Simulation summary

At the PBE+D3(BJ) level, rhombohedral ordered K₀.₅Rb₁.₅SeBr₃Cl₃ (space group R3m, no. 160) (remark: doubtful: the cell and its end members may not have kept one structure) shows an E_mix (ref. K₂SeBr₃Cl₃ and Rb₂SeBr₃Cl₃, both R3̄m) of 0.459 meV per atom.